With DFT-PBEsol, we obtain for orthorhombic TaRh (space group Cmcm) a heat of formation of -0.44 eV/atom.
With DFT (r2SCAN), we obtain for tetragonal Li2InGaTe4 (space group I-4) a hole effective mass (harmonic mean over directions) of 0.413 mₑ and a highest zone-center phonon frequency of the computed cell of 321.8 1/cm.